DFT results

[DFT (r2SCAN)] rhombohedral potassium magnesium carbonate [R-3m], at 300 kelvin: κph = 3.5 W/(m K), lattice thermal conductivity κ_pure of isotopically pure material = 3.5 W/(m K), lattice thermal conductivity at a grain size of 100 nm = 3.0 W/(m K), lattice contribution to the thermal diffusivity = 1.5 mm²/s, heat-capacity-weighted mean anharmonic linewidth relative to frequency (%) = 2.7
[r2SCAN+SOC] SrFe2B6 [Immm]: orbital magnetic moment of iron with spins along [0 −0.62 1] = 0.018 μB, orbital moment μL of Fe for spins parallel to the a axis = 0.030 μB